[LAK on r²SCAN geometries] low-density amorphous structure of InGaZnO₄ at 5.24 grams per cubic centimetre, O atom (bonded to 2 In and 1 Ga at 1.83 to 2.21 Å), non-defective cell, melt-quench realization 7 (remark: such values missed their lab check; a learned potential made the glass): ¹⁷O quadrupolar coupling constant C_Q = 5.13 MHz
[r²SCAN+rVV10] amorphous Al2O3 with 7.2 F per nm², etch step *AlF2 + HCl(g) → *AlF2-Cl + H (on 1 O) (HCl splitting its H-Cl bond), at a site with one Al that starts bonded to F at 1.65, F at 1.72, O at 1.79 and O at 1.82 Å, 1.11 nm² cell (remark: one patch of a glass that a learned potential made; one site of one small amorphous model; the surface is metastable, as it has a lower form): ZPE correction to the activation energy from the adsorbed state = -0.02 eV, change in zero-point energy from the separated reactants to the transition state = 0.04 eV, ZPE correction to the reactant adsorption energy = 0.06 eV, ΔZPE of reaction, from isolated reactants to product = 0.15 eV
[HSE06-D3//r²SCAN+rVV10] N,N'-dimethylacetamidine adsorbed on α-cristobalite SiO2(101) with 4.9 single silanols per nm², coverage 0.61 per nm², intact (remark: the same calculation in r2SCAN+rVV10 missed its lab check; at best metastable, as a reacted form is lower in r2SCAN+rVV10): adsorption energy, defined as E(adsorbate/surface) − E(surface) − E(free adsorbate) = -1.23 eV
[ωB97M-V//r²SCAN+rVV10] (110) surface of MgF₂, reaction Mg* + 2 F* + DME(g) → Mg vacancy + MgF2(DME)(g) (DME = 1,2-dimethoxyethane) at a top Mg atom (originally bonded to 5 F), surface area of 1.58 nm² per cell (remark: not checked against measurements): energy of the overall reaction per atom removed = 4.20 eV
[RPBE] diffusion of the Al vacancy along the coincidence interface of NiAl(110) with Ru(0001), coincidence lattice with 8:15 surface cells, θ = 30°, ε(Ru) = -0.2%, -2.2% (remark: the same calculation in r2SCAN missed its lab check; an idealized interface): segregation energy referenced to the identical defect in bulk NiAl (negative values favor segregation) = -0.38 eV
[LDA] wurtzite ZnO, (0001) film at -1% biaxial strain (remark: not checked against measurements): unit-cell dimension a = 3.156 Å, lattice parameter c = 5.206 Å
[ωB97M-V//ωB97X-D3(BJ)] electron-induced heterolytic cleavage IrOBr₃ → IrBr₃⁺ + O⁻ in the gas phase (remark: not checked against measurements; a ground state's spin is unsure): thermochemical threshold at 0 K = 11.61 eV
[r2SCAN] Cu interstitial in a-Na₂Si₂O₅, q = 0, mean over supercells (remark: a learned potential made the glass; charge or spin leaves the guest in some cells): Bader charge on the copper (Cu) atom at the migration transition state = 0.32 e, total magnetic moment at the transition state of migration = 1 μB, distance between Cu and the closest neighboring atom in the activated state of migration = 1.92 Å, E_strain(TS) of the amorphous host, migration = 1.21 eV
[scalar-relativistic Hartree-Fock] neutral Cu atom interacting with a neutral Ge atom in vacuum, lowest-energy electronic solution found, vs. two non-interacting atoms (remark: not checked against measurements): E_int at R = 1.2 Å = 36.53 eV, E_int at R = 1.3 Å = 22.85 eV, E_int at R = 1.4 Å = 14.39 eV, E_int at R = 1.5 Å = 9.033 eV, E_int at R = 1.6 Å = 5.577 eV, E_int at R = 1.8 Å = 1.857 eV
[HSE06] Mg1 O1, Rh-on-Mg substitution: minimum Rh–O interatomic distance in charge state +2 = 1.98 Å, Rh dopant offset from the lattice site at q = +2 = 0.01 Å, minimum Rh–O interatomic distance in charge state +1 = 2.06 Å, Rh dopant offset from the lattice site at q = +1 = 0.01 Å, minimum Rh–O interatomic distance in charge state 0 = 2.12 Å, Rh dopant offset from the lattice site at q = 0 = 0.00 Å
[rev-vdW-DF2] dissociation of adsorbed MoHF₄ into adsorbed MoF₄ and H on Mo(110): stretched Mo-H bond length in the TS geometry (bond breaking) = 1.96 Å, absolute value of the transition-state imaginary frequency, frozen slab = 67 cm⁻¹, net Bader charge of the adsorbate at the transition state = -1.39 e, ZPE correction to the forward barrier = -0.02 eV
[rev-vdW-DF2//r²SCAN+rVV10] Sn(NMe2)4 adsorbed on bare rutile SnO2(110), molecular adsorption, coverage 0.78 nm⁻² (remark: not checked against measurements; depends on the slab's thickness): adsorption energy, defined as E(adsorbate/surface) − E(surface) − E(free adsorbate) = -2.69 eV
[transition-state theory on HSE06-D3(BJ)//r²SCAN+rVV10 with a ωB97M-V cluster correction] otherwise H-covered Ge(001)-2×1, strained by −1.5% in its plane, reaction Cl* + H* → HCl(g) (recombinative desorption) with one atom from each of two neighbouring top atoms that aren't dimerised (GeH-Cl and GeH-H), 2.48 nm² cell (remark: r2SCAN+rVV10 missed its lab check on barriers; a lower path may exist): log10 k (k in s⁻¹) at 300 °C = -5.9, log10 k (k in s⁻¹) at 400 °C = -3.0, log10 k (k in s⁻¹) at 500 °C = -0.9
[PBEsol + Boltzmann transport] CsCl-type RuAl(110) carrying a lone Al adsorbate in every surface cell, 101 Å² surface supercell (remark: the same calculation in r2SCAN missed its lab check on pure metals): diffuse scattering fraction 1 - p (0 for specular scattering) = 0.549, Δρ·d per surface, thick-film limit, averaged over current directions = 5.97 μΩ cm nm, (ρ − ρ_bulk)·d per surface of a thick film, current parallel to [001] = 2.33 μΩ cm nm, (ρ − ρ_bulk)·d per surface of a thick film, current parallel to [11̄0] = 9.62 μΩ cm nm, cross section for diffuse scattering per defect = 13.1 Å², defect contribution to resistivity times film thickness, relative to the clean surface and normalized to 1 defect/nm² = 1.42 μΩ cm nm
[r²SCAN + SOC + Boltzmann transport with a constant mean free path] AuSb2 in Pa-3, r2SCAN structure (remark: not checked against measurements): transverse orbital magnetoresistance ratio averaged over three axes for field times mean free path of 100 T nm = 3.8 %, transverse orbital magnetoresistance ratio averaged over three axes for field times mean free path of 1000 T nm = 48 %, orbital Δρ/ρ (B ∥ I, three-axis average, Bℓ = 100 T nm) = 0.83 %, orbital Δρ/ρ (B ∥ I, three-axis average, Bℓ = 1000 T nm) = 9.6 %
[HSE06-D3(BJ)//r²SCAN+rVV10] amorphous HfO2 with 6.7 OH per nm², reaction O-H* + AsH3 → O-AsH2* + H2, 1.19 nm² cell (remark: r2SCAN+rVV10 missed its lab check on barriers; a lower path may exist; one patch of a glass that a learned potential made): surface reaction barrier starting from the adsorbed state = 2.43 eV, ETS relative to the separated reactants = 1.74 eV